First-principles data

## H$_4$GeNCl$_3$ (R3)
rev-vdW-DF2 results
formation energy: -0.75 eV per atom